{"formula": "La2RuVO6", "sg": "P4/mmm, tetragonal", "case": "under 2.5 GPa", "xc": "DFT (PBE)", "unit-cell edge length a [angstrom]": 3.978, "c lattice constant [angstrom]": 7.660, "volumetric mass density [g/cm3]": 7.204, "average nearest-neighbor distance [angstrom]": 2.098, "min. La–1NN distance [angstrom]": 2.734, "maximum distance from La to its first-shell neighbors [angstrom]": 2.814}
{"formula": "ordered Hf0.5Zr0.5O2", "sg": "Cmmm, orthorhombic", "case": "[001] axis strained uniaxially by +2%", "xc": "DFT (PBE)", "unit-cell edge length a [angstrom]": 6.851, "b lattice parameter [angstrom]": 6.867, "c lattice constant [angstrom]": 3.310, "volumetric mass density [g/cm3]": 7.118, "average nearest-neighbor distance [angstrom]": 2.102, "min. Zr–1NN distance [angstrom]": 2.114}
{"formula": "TiWTaC3", "sg": "P3m1, trigonal", "case": "under biaxial strain of -1.5% in the (0001) plane", "xc": "DFT (PBEsol)", "unit-cell edge length a [angstrom]": 3.039, "c lattice constant [angstrom]": 7.645, "volumetric mass density [g/cm3]": 12.19, "average nearest-neighbor distance [angstrom]": 2.160, "min. Ta–1NN distance [angstrom]": 2.183, "maximum distance from Ta to its first-shell neighbors [angstrom]": 2.199}
{"formula": "Nb (niobium)", "xc": "DFT (PBEsol)", "unit-cell edge length a [angstrom]": 3.271, "volumetric mass density [g/cm3]": 8.820, "average nearest-neighbor distance [angstrom]": 2.832, "min. Nb–1NN distance [angstrom]": 2.832, "maximum distance from Nb to its first-shell neighbors [angstrom]": 2.832, "experiment": "a = 3.301 Å (cubic), density = 8.55 g/cm³ (298 K)"}
{"formula": "HfZrTi2O8", "sg": "C2/m, monoclinic", "xc": "r2SCAN meta-GGA", "unit-cell edge length a [angstrom]": 9.433, "b lattice parameter [angstrom]": 6.223, "c lattice constant [angstrom]": 4.717, "volumetric mass density [g/cm3]": 5.919, "average nearest-neighbor distance [angstrom]": 1.990, "β (conventional cell) [deg]": 90.58}
{"formula": "CuInBr4", "sg": "C2/m, monoclinic", "case": "under 1 GPa", "xc": "PBE+D3(BJ)", "unit-cell edge length a [angstrom]": 12.28, "b lattice parameter [angstrom]": 3.858, "c lattice constant [angstrom]": 6.599, "volumetric mass density [g/cm3]": 5.379, "average nearest-neighbor distance [angstrom]": 2.650, "min. In–1NN distance [angstrom]": 2.637}
{"formula": "Sr2HfZrO6", "sg": "Pmm2, orthorhombic", "case": "under 9 GPa", "xc": "DFT (PBEsol)", "unit-cell edge length a [angstrom]": 4.041, "b lattice parameter [angstrom]": 8.090, "c lattice constant [angstrom]": 4.065, "volumetric mass density [g/cm3]": 6.759, "average nearest-neighbor distance [angstrom]": 2.145, "min. O–1NN distance [angstrom]": 1.989}
{"formula": "cinnabar-type mercury selenide", "sg": "P3_221, trigonal", "xc": "r2SCAN meta-GGA", "remark": "doubtful", "unit-cell edge length a [angstrom]": 4.414, "average nearest-neighbor distance at the 4-coordinate Se site [angstrom]": 2.892}